DFT results

| formula | symmetry | case | functional | remark | result |
|---|---|---|---|---|---|
| Ti5TaSb2 | P-4m2 | - | optB88-vdW | - | density of states within about 0.4 eV of the Fermi level 1.406 states/eV per atom |
| NbCo4Al | F-43m, no. 216 | Ge on the Al site, 1 in every 4 substituted | DFT-PBEsol | - | density of states within about 0.4 eV of the Fermi level 1.272 states/eV per atom; net spin moment of the cell 0.001 μB; largest spin moment on one atom 0.000 μB |
| Ba2Mg3AlGe4 | P-4m2, no. 115 | neutral Ba self-interstitial, 30-atom simulation cell | optB88-vdW | - | density of states within about 0.4 eV of the Fermi level 0.224 states/eV per atom |
| Mn5Al8 | R3m, no. 160 | - | DFT-r2SCAN | doubtful | density of states within about 0.4 eV of the Fermi level 0.530 states/eV per atom; spin polarisation near the Fermi level -24.77 %; largest spin moment on one atom 2.635 μB |
| Sr2WAgO6 | C2/m, no. 12 | neutral O monovacancy (next to 1 W), 30-atom simulation cell | DFT-PBEsol | - | density of states within about 0.4 eV of the Fermi level 0.129 states/eV per atom |
| NiV2S4 | P-1, no. 2 | - | r²SCAN-L | - | density of states within about 0.4 eV of the Fermi level 0.721 states/eV per atom |
| HfTa2C2 | Immm | - | rev-vdW-DF2 | - | density of states within about 0.4 eV of the Fermi level 0.317 states/eV per atom |
| TaMo4S10 | Cm | neutral S vacancy (site 6 of 10), 30-atom cell | HSE06+D3(BJ) | - | density of states within about 0.4 eV of the Fermi level 0.185 states/eV per atom |